Computed values

DFT-HSE06 gives an O vacancy in amorphous InGaZnO4 of low density (5.24 g/cm³) (mean over sites) (remark: a learned potential made the glass; not checked against measurements; the RPA puts such levels lower in energy) a (0/2+) transition level below the conduction band of 0.21 eV, an E_CBM − ε(+2/0), with any energy-lowering hop made in each charge state of 0.09 eV and a +2/0 transition level below the conduction band, with both charges kept at one site of 0.27 eV.
DFT-PBEsol gives t-phase Hf0.5Zr0.5O2 (space group P42/nmc) with 12.5 cation% Ce (clamped to the polar phase's (001) plane at 0% biaxial strain, in its own lowest orientation, one quasi-random Hf14Zr14Ce4O64 cell) (remark: not checked against measurements) a shortest pseudocubic lattice parameter of 5.087 Å, an intermediate edge length of the pseudocubic cell of 5.096 Å and a pseudocubic long-axis length of 5.277 Å.